Computed values

GGA-PBEsol predicts that polar orthorhombic (Pca21) HfO2 with Sn on 6.25% of the cation sites ((111) film at -2% biaxial strain, one quasi-random Hf30Sn2O64 cell) (remark: not checked against measurements) has an orientationally averaged static dielectric constant, clamped cell of 20.9, a low-frequency dielectric constant along the growth direction at constant strain of 22.3, a mean optical dielectric constant of 5.15, a static k value along the long a-axis at fixed strain of 18.7, a static dielectric tensor component ε22 at constant strain of 22.5 and a κ along the polar axis c (static, fixed strain) of 21.4.

CCSD(T)//PBE0-D3(BJ) gives the gas-phase reaction ZnCl(NHiPr) → ZnCl(NH2) + propene (remark: not checked against measurements) a molar enthalpy of reaction, Δ_rH_m, at 298 K of 68.2 kJ mol⁻¹.

RPBE//rev-vdW-DF2 predicts that CH₂CH* → C₂H₂* + H* on Ru(101̄1) (remark: not checked against measurements) has an energy of reaction with all species adsorbed separately of -0.54 eV.

scalar-relativistic MP2 predicts that an isolated pair of neutral Sr and Te atoms (lowest electronic state found, classical scattering by the repulsive part of the potential, by centre-of-mass energy) (remark: not checked against measurements) has a momentum-transfer cross section at 100 eV of 5.73 Å², a momentum-transfer cross section at 300 eV of 3.47 Å², a momentum-transfer cross section at 1000 eV of 1.88 Å² and a momentum-transfer cross section at 3000 eV of 0.990 Å².

PBE0-D3(BJ)//ωB97X-D3(BJ) predicts that the gas-phase dissociation Ir(MeCp)(C2H4) → Ir(MeCp) + C2H4 (remark: not checked against measurements) has a bond strength (BDE, 0 K) of 3.12 eV.

RPBE + transition-state theory with a kT/h prefactor gives an O vacancy near the interface of a HfO₂ and SiO₂ bilayer on Si(001), HfO₂ outermost (4.5 Å into the amorphous HfO2 from interface 2, the first interface of SiO2 with HfO2, total charge 0, reaction: the O vacancy + H2 → 2 H on its cations) (remark: one path at one site in one model; not checked against measurements) a log10 kf (kf in s⁻¹, ZPE-corrected) at 125 °C of 9.6, a log10 kf (kf in s⁻¹, ZPE-corrected) at 400 °C of 11.2, a decadic logarithm of the ZPVE-corrected rate constant of the reverse reaction in s⁻¹ at 125 °C of -7.7 and a decadic logarithm of the ZPVE-corrected rate constant of the reverse reaction in s⁻¹ at 400 °C of 1.0.

PBE0-D3(BJ)//ωB97X-D3(BJ) gives the unimolecular decomposition of BBr₂(g) to BBr(g) and Br(g) (remark: not checked against measurements) a bond strength (BDE, 0 K) of 3.09 eV.

r2SCAN+rVV10//rev-vdW-DF2 gives MoOF₄ on Mo(111) (remark: the same calculation in rev-vdW-DF2 missed its lab check; some starts fell apart, so it may be short-lived) a chemisorption or physisorption energy (negative if bound) of -5.41 eV and an E_form using solid Mo and HF, H₂O and H₂ gases as references of -6.65 eV.

r2SCAN+rVV10//rev-vdW-DF2 predicts that the reaction Al(C₂H₅)₃Cl* + Rh(PF₃)₂* → Al(C₂H₅)₂Cl* + Rh(C₂H₅)(PF₃)₂* on the Al/Rh-terminated RhAl(110) surface (remark: this method puts whole depositions too far uphill) has an energy of reaction with all species adsorbed separately of -0.49 eV.

HSE06 gives tin adatom on free-standing monolayer hexagonal BN (remark: not checked against measurements) a binding energy of the free neutral atom to the sheet (positive if bound) of 0.23 eV.

RPBE//rev-vdW-DF2 predicts that the reaction AlH3(N(CH3)3)* → AlH3* + N(CH3)3* on Al/Ni-terminated NiAl(110) precovered with 6.4 Cl per nm² (0.94 nm² cell) (remark: the search may have missed a lower arrangement of the layer; only an estimate, as no saddle converged) has an Ea,app (from the gas-phase reactant) of -0.28 eV.

rev-vdW-DF2 gives adsorbed SiH₂Cl on Si-terminated C54-TiSi₂(111) (remark: this method missed its lab check) a formation energy (gas-phase references: SiH₄, HCl, H₂) of -1.35 eV.

r2SCAN with HSE06 band edges predicts that aluminum substituting for zirconium in monoclinic ordered Hf₀.₅Zr₀.₅O₂ (P2₁) (an ordered alloy) (remark: the host's gap may be too narrow; the carriers probably lie mostly on the host's atoms; this method missed its lab check) has an ε(+1/-1) − Ev of 1.17 eV and an Ec − ε(+1/-1) of 4.53 eV.

harmonic transition-state theory on r2SCAN+rVV10//rev-vdW-DF2 gives the surface step CH₂CH(CH₂)O* + O* → CH₂CH(CH)O* + OH* on the (211) face of iridium (remark: the same calculation in rev-vdW-DF2 missed its lab check on barriers) a base-10 logarithm of the per-site forward rate constant in s⁻¹ at 200 °C and unit coverages of -4.1, a base-10 logarithm of the per-site forward rate constant in s⁻¹ at 300 °C and unit coverages of -1.1, a base-10 logarithm of the per-site forward rate constant in s⁻¹ at 400 °C and unit coverages of 1.0 and a log10 of the reverse rate constant in s⁻¹ at 300 °C, per site at unit coverages of -4.0.

r²SCAN predicts that an O atom (bonded to 1 In, 1 Ga and 1 Zn; to 2 In, 1 Ga and 1 Zn without the defect; 2.94 Å from the defect) at an O vacancy (charge +2; the missing O was bonded to 2 In and 2 Zn; nearest metals In at 2.0 Å, Zn at 2.2 Å, Zn at 2.3 Å, Ga at 3.4 Å and Ga at 3.8 Å) in InGaZnO₄ in a low-density amorphous state at 5.24 g/cm³ (remark: such values missed their lab check; a learned potential made the glass; includes a lasting rearrangement of the glass; the sign means little, as η is near 1) has a ¹⁷O NMR quadrupolar coupling parameter C_Q of 2.43 MHz and a quadrupole asymmetry parameter η of 0.98.

r2SCAN+rVV10 gives HCOOH adsorbate on a clean TiO₂(101) substrate (anatase phase) (coverage 0.86 per nm², intact) a net atoms-in-molecules (Bader) charge on the adsorbate of 0.01 e and an adsorption-induced vacuum level shift of -0.44 eV.